Simulation summary

compound; theory; remark; result
amorphous indium tungsten oxide (In0.8W0.2O1.8); r2SCAN with HSE06's shift; a learned potential made the glass; "computed Tauc gap 3.09 eV; refractive index at 633 nm 2.082"
amorphous Ti13Te87 oxide; r2SCAN+rVV10; a learned potential made the glass; "density 5.417 g/cm³; Young's modulus 47.8 GPa; mean coordination of the cations 4.32; mean bond length 1.961 Å; formation energy -1.37 eV/atom"